compound & functional & remark & log10 k∞ (s⁻¹) at 200 °C & log10 k∞ (s⁻¹) at 300 °C & log10 k∞ (s⁻¹) at 400 °C \\
\hline
the gas-phase reaction Y(iBu)3 → YH(iBu)2 + Me2C=CH2 & transition-state theory on ωB97M-V//PBE0-D3(BJ) & not checked against measurements; the saddle lies below the separated products & 6.3 & 7.6 & 8.4 \\
gas-phase reaction Al(NEtMe)3 → Al(NHMe)(NEtMe)2 + C2H4 & transition-state theory on CCSD(T)//PBE0-D3(BJ) & not checked against measurements & -18.1 & -12.6 & -8.7 \\
the gas-phase reaction Li(OiPr) → LiH + Me2CO & transition-state theory on ωB97M-V & not checked against measurements; the saddle lies below the separated products & -2.9 & 0.6 & 3.1 \\
gas-phase reaction PEt3 → PHEt2 + C2H4 & transition-state theory on r2SCAN-D4//PBE0-D3(BJ) & not checked against measurements & -17.0 & -11.6 & -7.8 \\
gas-phase reaction Pb(OiPr)4 → PbH(OiPr)3 + Me2CO & transition-state theory on ωB97M-V//PBE0-D3(BJ) & not checked against measurements & -5.6 & -2.0 & 0.5 \\
gas-phase reaction As(NMe2)3 → AsH(NMe2)2 + MeN=CH2 & transition-state theory on ωB97M(2)//PBE0-D3(BJ) & not checked against measurements & -22.7 & -16.3 & -11.8 \\
the gas-phase reaction TiCpEt3 → TiCpHEt2 + C2H4 & transition-state theory on r2SCAN-D4//PBE0-D3(BJ) & not checked against measurements & -2.5 & 0.2 & 2.1 \\
gas-phase reaction Ta(NtBu)(OtBu)3 → Ta(NtBu)(OH)(OtBu)2 + Me2C=CH2 & transition-state theory on ωB97M(2)//PBE0-D3(BJ) & not checked against measurements & -12.4 & -7.6 & -4.3 \\
gas-phase reaction AlEt2Cl → AlHEtCl + C2H4 & transition-state theory on ωB97M(2)//PBE0-D3(BJ) & not checked against measurements & -3.5 & -0.6 & 1.4 \\
gas-phase reaction Ge(OEt)2 → Ge(OH)(OEt) + C2H4 & transition-state theory on ωB97M-V//PBE0-D3(BJ) & not checked against measurements & -16.1 & -10.9 & -7.2 \\
gas-phase reaction WO2(OiPr)2 → WO2H(OiPr) + Me2CO & transition-state theory on ωB97M-V//PBE0-D3(BJ) & not checked against measurements & -6.2 & -2.7 & -0.3 \\
gas-phase reaction Ag(NMe2) → AgH + MeN=CH2 & transition-state theory on CCSD(T)//PBE0-D3(BJ) & not checked against measurements & -3.5 & -0.5 & 1.6 \\
gas-phase reaction SiF3(NiPr2) → SiF3(NHiPr) + propene & transition-state theory on PBE0-D3(BJ) & not checked against measurements & -17.5 & -12.0 & -8.2 \\
gas-phase reaction Se(OiPr)2 → SeH(OiPr) + Me2CO & transition-state theory on PBE0-D3(BJ) & not checked against measurements & -10.1 & -6.0 & -3.1 \\
gas-phase reaction Ti(NEtMe)(OMe)3 → TiH(OMe)3 + MeN=CHMe & transition-state theory on r2SCAN-D4//PBE0-D3(BJ) & not checked against measurements; the saddle lies below the separated products & -7.1 & -3.6 & -1.1 \\
gas-phase reaction GeH3(NEtMe) → GeH2 + HNEtMe & transition-state theory on PBE0-D3(BJ) & not checked against measurements & -9.4 & -5.4 & -2.6 \\
gas-phase reaction Ag(OMe) → AgH + HCHO & transition-state theory on ωB97M-V//PBE0-D3(BJ) & not checked against measurements & 1.2 & 3.4 & 4.9 \\
gas-phase reaction InMe2(tBu) → InHMe2 + Me2C=CH2 & transition-state theory on r2SCAN-D4//PBE0-D3(BJ) & not checked against measurements & -3.5 & -0.7 & 1.2 \\
the gas-phase reaction GeH3(OtBu) → GeH2 + tBuOH & transition-state theory on ωB97M(2)//PBE0-D3(BJ) & not checked against measurements & -12.8 & -8.2 & -5.0 \\
the gas-phase reaction BeEt2 → BeHEt + C2H4 & transition-state theory on ωB97M-V//PBE0-D3(BJ) & not checked against measurements & -2.7 & 0.0 & 1.9 \\
gas-phase reaction ZnCl(NHiPr) → ZnHCl + HN=CMe2 & transition-state theory on ωB97M(2)//PBE0-D3(BJ) & not checked against measurements & -5.6 & -2.3 & 0.0 \\
the gas-phase reaction Zn(iPr)2 → ZnH(iPr) + propene & transition-state theory on ωB97M-V//PBE0-D3(BJ) & not checked against measurements & -7.6 & -3.9 & -1.3 \\
gas-phase reaction Be(OiPr)2 → BeH(OiPr) + Me2CO & transition-state theory on r2SCAN-D4//PBE0-D3(BJ) & not checked against measurements; the saddle lies below the separated products & -3.8 & -0.8 & 1.3 \\
gas-phase reaction Se(NHtBu)2 → Se(NH2)(NHtBu) + Me2C=CH2 & transition-state theory on ωB97M-V//PBE0-D3(BJ) & not checked against measurements & -18.6 & -12.9 & -8.9 \\